| Formula | Space group | Theory | Room-temperature resistivity [micro-ohm cm] |
|---|---|---|---|
| Sr3Mg4Ge4 | Immm | PBEsol | 104.2 |